When the Mn-vacancy pair (Mn<sub>Ga</sub>–Vac<sub>Ga</sub>) in alpha-GaN (charge -3, spin 2, about Cs symmetry, nucleus: Mn with 4 N at 1.83 to 2.07 Å, part of the defect and with the most spin) is calculated with DD-PBE0 on HSE06 geometries (remark: transition-metal guests' couplings missed their lab check; may be spin-contaminated; the orbital term is left out, and may be large), the isotropic ⁵⁵Mn HFC a<sub>iso</sub> is -99.3 MHz and the uniaxial hyperfine parameter b of manganese-55 (defined by A∥ = a + 2b) is -20.1 MHz.
When gaseous [CuI]2 (name: copper monoiodide dimer) is calculated with binary-encounter-Bethe (BEB) theory on G0W0 levels//ωB97X-D3(BJ) (remark: not checked against measurements), the total electron ionization cross section at 70 eV is 15.7 Å², the total electron ionization cross section at 100 eV is 15.9 Å², the total electron ionization cross section at 200 eV is 14.1 Å², the total electron ionization cross section at 500 eV is 9.43 Å² and the total electron ionization cross section at 1000 eV is 6.11 Å².
We ran r2SCAN meta-GGA on an In atom (with a share of the trapped electrons; neighbours O at 2.14, 2.15, 2.17 and 2.30 Å; nearest metal In at 3.00 Å; 1.72 Å from the defect) at an O vacancy (charge 0; the missing O was bonded to 4 In; nearest metals In at 1.7 Å, In at 2.0 Å, In at 2.5 Å, In at 2.9 Å and Zn at 3.7 Å) in amorphous In-Ga-Zn-O (In:Ga:Zn = 10:1:1) (remark: a learned potential made the glass) and found that its gain ΔN<sub>s</sub> in sphere-integrated s-state occupation, referenced to the same atom in the defect-free system is 0.07.
When the pre-reactive complex for gas-phase ligand exchange between TaHCl<sub>4</sub> and BH<sub>3</sub> to form TaH<sub>2</sub>Cl<sub>3</sub> and BH<sub>2</sub>Cl (singlet state) is calculated with ωB97M-V//ωB97X-D3(BJ) (remark: not checked against measurements), the enthalpy relative to the separated reactants at 298 K is -128.2 kJ mol⁻¹.
When Ni on the Al site (Ni<sub>Al</sub>) in sapphire (Al<sub>2</sub>O<sub>3</sub>) (net magnetization 1 μB (q = 0), 2 μB (q = -1)) is calculated with HISS (remark: such values missed their lab check), the E<sub>em</sub> for electron capture at q = 0 (vertical, if radiative) is 5.48 eV, the vertical defect-to-conduction-band transition energy, initial charge -1 is 8.39 eV, the vertical emission energy for radiative capture of a hole by the defect in charge state -1 is 1.06 eV and the E<sub>abs</sub> for hole photoemission to the valence band from q = 0 (vertical) is 3.97 eV.
We ran RPBE//rev-vdW-DF2 on the reaction CoCp(CO)2* → CoCp(CO)* + CO* on Si-terminated CoSi2(111) precovered with 8.1 Cl per nm² (surface cell area 1.49 nm²) (remark: the surface itself rearranges; the reactant is unbound in this method, so this means little) and found that its energy barrier for the surface reaction from the adsorbed initial state is 1.76 eV.
We ran PBEsol ΔSCF on r2SCAN+rVV10 geometries on a surface Mg atom (bonded to 3 O, and to Cl of the adsorbate; 0.4 Å above the adsorbate-free surface's top heavy atom) beside the adsorbed product of the step TiCl4 → TiCl3* + Cl* on clean MgO(100) surface (adsorbed at an areal density of 0.71/nm²) (remark: its lab check passed, but had no case like this; the product may have lower forms) and found that its ΔE<sub>B</sub>(Mg 2p3/2) relative to the substrate line is 0.50 eV.
When the reaction O-Ti(OtBu)3* + H2O → O-Ti(OH)(OtBu)2* + tBuOH (co-reactant's ligand exchange; following O-H* + Ti(OtBu)4 → O-Ti(OtBu)3* + tBuOH; the grafted Ti is bonded to one O and one OH of the surface) on hydroxylated anatase TiO<sub>2</sub>(001) (4.7 terminal OH nm⁻²) (1.28 nm² surface cell) is calculated with RPBE//r2SCAN+rVV10 (remark: r2SCAN+rVV10 missed its lab check on barriers; the path ends above the lowest product, and the step's own rise may be far lower), the E<sub>a</sub>,overall incl. desorption (largest energy increase from any state to a later one) is 0.78 eV.
We ran r2SCAN meta-GGA on Mn at the Σ7 (321)[-111] symmetric tilt grain boundary in bcc Mo (most stable site, one solute atom per 0.93 nm²) and found that its shortest Mn-Mo distance from the solute is 2.47 angstrom, its Bader charge of the Mn solute is 0.01 e, its Hirshfeld-partitioned magnetic moment of solute Mn is 2.87 μ_B and its Voronoi volume of the Mn solute is 15.0 Å3.
When a C atom (in C16H40N4Ta, which has no bond to the surface; bonded to 2 H, N and C; one of 6 alike) of reacted Ta(NtBu)(NEt2)3 (turned into C16H40N4Ta (with H from the slab, with no bond to the surface)) on β-Si<sub>3</sub>N<sub>4</sub>(0001) slab terminated by 6.0 OH and 6.0 NH per square nanometer of surface (adsorbed at an areal density of 0.67/nm²) is calculated with r2SCAN on r2SCAN+rVV10 geometries (remark: the surface is metastable, as it has a lower form; other products may be lower), the initial-state Bader charge of C (no core hole) is 0.41 e, the Bader atomic charge q(C) in the core-hole final state, hole charge counted is -0.71 e, the ΔN<sub>Bader</sub> of the adsorbate (core-hole state minus ground state, overestimates charge transfer) is 0.05 and the initial-state ΔBE(C 1s) range across like atoms (max − min) is 0.24 eV.
When Ge on Si's site next to Si on C's site in 4H-SiC [P63mc] (on the hexagonal site of Si and the quasi-cubic site of C, net spin 1 μB at charge +1 and 0 μB at charge 0) is calculated with HSE06 hybrid DFT (remark: the same atoms are lower as another defect; such barriers missed their lab check, and real ones can be far lower), the classical activation energy for hole capture at charge 0, from the CC diagram is 0.00 eV and the Marcus barrier for hole capture in charge state 0 is 0.00 eV.
When the Al-N pair (Al<sub>Si</sub>–N<sub>O</sub>) in Si<sub>2</sub>N<sub>2</sub>O [Cmc2<sub>1</sub>] (charge 0, spin 1, about C1 symmetry, nucleus: Si with 4 N at 1.69 to 1.75 Å, 1.75 Å from the atom with the most spin) is calculated with DD-PBE0 on HSE06 geometries (remark: the isotropic part lacks core polarization), the ²⁹Si isotropic hf coupling (A<sub>xx</sub> + A<sub>yy</sub> + A<sub>zz</sub>)/3 is 25.8 MHz and the ²⁹Si anisotropic HFCC A<sub>aniso</sub> (A∥ = A<sub>iso</sub> + 2A_aniso) is -0.51 MHz.